Computed values

amorphous GaZnO_x (Ga/Zn = 1/1), Zn atom (bonded to 4 O; 2.72 Å from the defect) at interstitial H (charge -1; as a hydroxyl; nearest metals Zn at 2.4 Å, Zn at 2.5 Å, Ga at 2.6 Å, Zn at 2.7 Å and Ga at 2.9 Å) by r2SCAN (remark: not checked against measurements; a learned potential made the glass; metals trap two of the electrons; without the cell's charged background, about 0.2 eV higher per unit of positive charge; with the core hole its sign may differ) -> initial-state Zn 1s binding energy relative to the average for zinc in the defect-free film -0.42 eV, defect-induced initial-state shift in the Zn 1s binding energy of the same atom -0.27 eV
amorphous InZnO_x (In/Zn = 2/1), Zn atom (neighbours O at 1.92, 1.95 and 1.97 Å; H at 1.81 Å; nearest metal Zn at 3.06 Å; 1.81 Å from the defect) at interstitial H (charge -1; as H on metal; nearest metals Zn at 1.8 Å, In at 1.9 Å, Zn at 2.3 Å, Zn at 2.9 Å and In at 3.5 Å) by r2SCAN (remark: not checked against measurements; a learned potential made the glass; usually not the lowest form at this charge; without the cell's charged background, about 0.2 eV higher per unit of positive charge; with the core hole its sign may differ) -> initial-state Zn 1s binding energy relative to the average for zinc in the defect-free film 0.56 eV, defect-induced initial-state shift in the Zn 1s binding energy of the same atom 0.45 eV
amorphous GaZnO_x (Ga/Zn = 1/5), Zn atom (bonded to 4 O and 1 H; to 5 O without the defect; 2.09 Å from the defect) at an O vacancy holding one H (charge +1; as H on metal; the missing O was bonded to 1 Ga and 3 Zn; nearest metals Zn at 1.7 Å, Zn at 2.1 Å, Zn at 2.2 Å, Ga at 3.0 Å and Zn at 3.4 Å) by r2SCAN (remark: not checked against measurements; a learned potential made the glass; without the cell's charged background, about 0.2 eV higher per unit of positive charge; with the core hole its sign may differ) -> initial-state Zn 1s binding energy relative to the average for zinc in the defect-free film 0.11 eV, defect-induced initial-state shift in the Zn 1s binding energy of the same atom 0.47 eV
amorphous In-Ga-Zn oxide (In:Ga:Zn = 2:1:3), Zn atom (bonded to 4 O; 3.99 Å from the defect) at an O vacancy holding one H (charge -1; as H on metal; the missing O was bonded to 2 In, 1 Ga and 1 Zn; nearest metals In at 2.0 Å, In at 2.2 Å, Zn at 2.5 Å, Ga at 3.0 Å and Zn at 3.1 Å) by r2SCAN (remark: not checked against measurements; a learned potential made the glass; metals trap two of the electrons, and in HSE06 such forms are almost never as stable as charge +1; without the cell's charged background, about 0.2 eV higher per unit of positive charge; with the core hole its sign may differ) -> initial-state Zn 1s binding energy relative to the average for zinc in the defect-free film -0.17 eV, defect-induced initial-state shift in the Zn 1s binding energy of the same atom 0.03 eV
amorphous GaZnO_x (Ga/Zn = 2/1), Zn atom (bonded to 3 O; 3.04 Å from the defect) at interstitial H (charge +1; as a hydroxyl; nearest metals Ga at 2.3 Å, Ga at 2.4 Å, Ga at 2.6 Å, Zn at 2.6 Å and Zn at 3.0 Å) by r2SCAN (remark: not checked against measurements; a learned potential made the glass; without the cell's charged background, about 0.2 eV higher per unit of positive charge; with the core hole its sign may differ) -> initial-state Zn 1s binding energy relative to the average for zinc in the defect-free film 0.83 eV, defect-induced initial-state shift in the Zn 1s binding energy of the same atom 0.06 eV
amorphous In-Ga-Zn-O (In:Ga:Zn = 1:3:6), Zn atom (neighbours O at 1.86, 1.95 and 2.05 Å; H at 1.67 Å; nearest metal Zn at 2.72 Å; 1.67 Å from the defect) at interstitial H (charge -1; as H on metal; nearest metals Zn at 1.7 Å, Ga at 1.9 Å, Zn at 2.1 Å, Ga at 2.4 Å and Zn at 2.9 Å) by r2SCAN (remark: not checked against measurements; a learned potential made the glass; usually not the lowest form at this charge; without the cell's charged background, about 0.2 eV higher per unit of positive charge; with the core hole its sign may differ) -> initial-state Zn 1s binding energy relative to the average for zinc in the defect-free film 0.18 eV, defect-induced initial-state shift in the Zn 1s binding energy of the same atom 0.02 eV
amorphous InZnO_x (In/Zn = 1/5), Zn atom (bonded to 4 O; 3.72 Å from the defect) at interstitial H (charge -1; as a hydroxyl; nearest metals Zn at 2.4 Å, Zn at 2.4 Å, Zn at 2.7 Å, Zn at 2.7 Å and Zn at 3.0 Å) by r2SCAN (remark: not checked against measurements; a learned potential made the glass; it may ionize in a larger cell; metals trap two of the electrons, and in HSE06 such forms are almost never as stable as charge +1; includes a lasting rearrangement of the glass; without the cell's charged background, about 0.2 eV higher per unit of positive charge; with the core hole its sign may differ) -> initial-state Zn 1s binding energy relative to the average for zinc in the defect-free film 0.54 eV, defect-induced initial-state shift in the Zn 1s binding energy of the same atom 0.07 eV
amorphous InZnO_x (In/Zn = 1/2), Zn atom (bonded to 4 O; 3.79 Å from the defect) at an O vacancy holding two H (charge +2; as one H on metal and a hydroxyl; the missing O was bonded to 2 In and 2 Zn; nearest metals In at 2.1 Å, Zn at 2.1 Å, Zn at 2.4 Å, In at 2.8 Å and Zn at 3.0 Å) by r2SCAN (remark: not checked against measurements; a learned potential made the glass; without the cell's charged background, about 0.2 eV higher per unit of positive charge; with the core hole its sign may differ) -> initial-state Zn 1s binding energy relative to the average for zinc in the defect-free film 0.15 eV, defect-induced initial-state shift in the Zn 1s binding energy of the same atom 0.14 eV
amorphous In-Ga-Zn-O (In:Ga:Zn = 5:1:3), Zn atom (bonded to 5 O; 3.36 Å from the defect) at an O vacancy holding one H (charge +1; as H on metal; the missing O was bonded to 1 In, 1 Ga and 1 Zn; nearest metals Ga at 1.7 Å, Zn at 1.8 Å, In at 2.3 Å, Zn at 3.4 Å and In at 3.5 Å) by r2SCAN (remark: not checked against measurements; a learned potential made the glass; without the cell's charged background, about 0.2 eV higher per unit of positive charge; with the core hole its sign may differ) -> initial-state Zn 1s binding energy relative to the average for zinc in the defect-free film -0.06 eV, defect-induced initial-state shift in the Zn 1s binding energy of the same atom -0.02 eV
amorphous GaZnO_x (Ga/Zn = 1/2), Zn atom (bonded to 4 O; 3.55 Å from the defect) at an O vacancy (charge 0; the missing O was bonded to 1 Ga and 2 Zn; nearest metals Zn at 1.6 Å, Zn at 1.6 Å, Ga at 1.6 Å, Zn at 3.3 Å and Zn at 3.4 Å) by r2SCAN (remark: not checked against measurements; a learned potential made the glass; with the core hole its sign may differ) -> initial-state Zn 1s binding energy relative to the average for zinc in the defect-free film -0.15 eV, defect-induced initial-state shift in the Zn 1s binding energy of the same atom -0.61 eV
amorphous In-Zn oxide (In:Zn = 1:3), Zn atom (bonded to 4 O; to 5 O without the defect; 3.69 Å from the defect) at an O vacancy with one H 3.0 Å away (charge -1; as H on metal; the missing O was bonded to 1 In and 3 Zn; the metals nearest to the vacant site are Zn at 1.4 Å, Zn at 1.5 Å, In at 2.1 Å, Zn at 2.5 Å and Zn at 3.2 Å) by r2SCAN (remark: not checked against measurements; a learned potential made the glass; it may ionize in a larger cell; metals trap two of the electrons, and in HSE06 such forms are almost never as stable as charge +1; without the cell's charged background, about 0.2 eV higher per unit of positive charge; with the core hole its sign may differ) -> initial-state Zn 1s binding energy relative to the average for zinc in the defect-free film 0.26 eV, defect-induced initial-state shift in the Zn 1s binding energy of the same atom -0.09 eV
amorphous In-Ga-Zn oxide (In:Ga:Zn = 1:1:4), Zn atom (bonded to 4 O; 2.60 Å from the defect) at an O vacancy holding two H (charge 0; as two H on metals; the missing O was bonded to 1 In, 1 Ga and 2 Zn; nearest metals Ga at 1.8 Å, Zn at 2.1 Å, In at 2.4 Å, Zn at 2.6 Å and Ga at 3.3 Å) by r2SCAN (remark: not checked against measurements; a learned potential made the glass; with the core hole its sign may differ) -> initial-state Zn 1s binding energy relative to the average for zinc in the defect-free film -0.16 eV, defect-induced initial-state shift in the Zn 1s binding energy of the same atom -0.07 eV